hexagonal Sc<sub>10</sub>Sb<sub>3</sub>As<sub>3</sub> [P-62m, no. 189], neutral point defect Sc<sub>As</sub>, 32-atom supercell, referenced to the pure elements by DFT (LDA) (remark: doubtful: it includes the strain energy of another functional's geometry) -> formation energy 3.74 eV
tetragonal TiRuIrSn [I-4m2, no. 119], neutral point defect Ru<sub>Ti</sub>, 32-atom supercell, referenced to the pure elements by r2SCAN-L (remark: doubtful: it includes the strain energy of another functional's geometry) -> formation energy 2.50 eV
PdAuAg6 [P-6m2], neutral Ag interstitial, 24-atom cell, from the pure elements by DFT-PBEsol -> formation energy 3.23 eV
rhombohedral Ca<sub>4</sub>Sn<sub>3</sub>GeN<sub>8</sub> [R-3m, no. 166], neutral point defect Va<sub>Ca</sub> (site 1 of 2), 32-atom supercell, referenced to the pure elements by MS-B86bl (remark: doubtful: it includes the strain energy of another functional's geometry) -> formation energy 4.83 eV
orthorhombic AgRhSnS<sub>4</sub> [Imma, no. 74], neutral point defect S<sub>Rh</sub>, 28-atom supercell, referenced to the pure elements by rSCAN (remark: doubtful: it includes the strain energy of another functional's geometry) -> formation energy 4.30 eV
trigonal Mg<sub>3</sub>NbCo<sub>8</sub> [P3m1, no. 156], neutral point defect Va<sub>Mg</sub> (next to 12 Co and 4 Mg), 36-atom supercell, referenced to the pure elements by DFT-PBEsol -> formation energy 2.48 eV
monoclinic PbSnSSe [P2/m, no. 10], neutral point defect Se<sub>Sn</sub> (next to 4 S and 2 Se), 32-atom supercell, referenced to the pure elements by r2SCAN+SOC (remark: doubtful: it includes the strain energy of another functional's geometry) -> formation energy 2.14 eV
orthorhombic InAlAs<sub>2</sub> [Amm2, no. 38], neutral point defect Al<sub>As</sub> (next to 1 Al, 1 As and 2 In), 48-atom supercell, referenced to the pure elements by DFT-HSE06 (remark: doubtful: it includes the strain energy of another functional's geometry) -> formation energy -0.19 eV